Calculations on Ce-alloyed polar Pca2₁ Hf0.5Zr0.5O2 with Ce on 12.5% of cation sites ((111) layer under equibiaxial strain of 0%, one Hf14Zr14Ce4O64 special quasi-random cell, domain-wall-free switching with interchange of spacer and polar sublayers) with HSE06 on r2SCAN+rVV10 geometries yield a calculated VBM–CBM gap (at the transition state) of 4.02 eV.

With DFT-r2SCAN, we obtain for Si,Ti-codoped polar orthorhombic ZrO2 (Pca2₁) with 3.12% Si and 3.12% Ti on the cation sites (fully relaxed, single Zr30SiTiO64 SQS) (remark: not checked against measurements; the polar phase is strongly distorted) a calculated VBM–CBM gap (counting any defect levels) of 3.66 eV.